{"compound": "Ta2Nb3Mo2 intermetallic", "space_group": "R-3m", "method": "r2SCAN", "surface energy of the most stable facet and termination [J m⁻²]": 2.37, "Φ (lowest-energy face, lowest-energy termination) [eV]": 4.70}
{"compound": "copper hafnium nitride (CuHf23N12)", "space_group": "Pmm2", "system": "without spin polarization", "method": "r2SCAN", "volumetric mass density [g cm⁻³]": 13.12, "cohesive energy [eV/atom]": 7.02, "N(EF) [per eV per atom]": 0.378}
{"compound": "Fe3Ni13 intermetallic", "space_group": "Im-3m", "method": "r2SCAN", "modulus of elasticity in shear [GPa]": 106, "Young's modulus of elasticity [GPa]": 272}
{"compound": "yttrium rhodium arsenide (Y16Rh15As)", "space_group": "Fm-3m", "method": "r2SCAN", "magnetic moment per atom [μB/atom]": 0.0}